Computed values

Compound, Space group, System, Functional, Remark, Energy relative to the P-1 ordering with 50% unlike pairs [meV per atom]
Cd2Ga2Sn3, C2/c, "ordered, space group P-1, 75% unlike pairs", HSE12, doubtful: it includes the strain energy of another functional's geometry, -0.429